formula	space group	system	theory	density of states within about 0.4 eV of the Fermi level [states/eV per atom]
C<sub>6</sub>NbTa<sub>4</sub>Ti	No. 156	neutral V<sub>C</sub> defect (site 1 of 6), 48 atoms per supercell	hybrid DFT (HSE06)	0.258
Cu6InO8	Fm-3m	C substituting for O, 12.5% C	hybrid DFT (HSE06)	0.290